Calculated properties

Calculations on Ir(hfac)(CO)2 adsorbed on Ir(211) precovered with 7.7 CO per nm² (1.82 nm² cell, hfac: hexafluoroacetylacetonate) with rev-vdW-DF2 (remark: it may split as it lands) yield a shortest bond from adsorbate Ir to surface Ir of 2.53 Å, a shortest bond from adsorbate C to surface Ir of 2.05 Å, a shortest bond from adsorbate O to surface Ir of 1.99 Å, a longest Ir-C bond length within the adsorbate of 2.10 Å, a longest C-O bond length within the adsorbate of 1.34 Å and a longest C-C bond length within the adsorbate of 1.57 Å.